DFT results

freestanding (111)-oriented HfO2 thin film 2 cation layers thick, cut from the ferroelectric orthorhombic Pca2_1 phase, c as polar axis, F⁻ bound to the positive polar surface and F on O sites of the negative one, areal density 1 per 45 Å² each by one-shot HSE06 on r2SCAN+rVV10 orbitals and geometries (remark: this method missed its lab check; the k-mesh can miss a band edge) -> IE from the bulk valence band edge (P⁺ face) 8.70 eV, E_vac − E_VBM(bulk) at the negative polar surface 8.07 eV
a free-standing (112) film of 8 cation layers cut from tetragonal (P42/nmc) Hf0.5Zr0.5O2, indexed on a 3.6 × 3.6 × 5.2 Å cell, Hf and Zr in alternate planes, with 3 × (O added as a peroxide) on each face per 37 Å² cell by one-shot HSE06 on r2SCAN+rVV10 orbitals and geometries (remark: this method missed its lab check; it may have no barrier to the lower form; only metastable; the k-mesh can miss a band edge) -> bulk-based ionization potential (IP) of the surface with higher E_vac 9.57 eV, ionisation energy from the bulk band edge (face with the lower vacuum level) 9.32 eV
a free-standing (010) film of 8 cation layers cut from polar orthorhombic (Pca21) ZrO2, polar axis c, with 2 × (O replaced by 2 F) on each face per 27 Å² cell by one-shot HSE06 on r2SCAN+rVV10 orbitals and geometries (remark: not checked against measurements; the k-mesh can miss a band edge) -> VBM depth below the mean vacuum level of the two faces 8.57 eV, electron affinity averaged over both surfaces 3.02 eV, calculated E_g (counting any surface states) 5.55 eV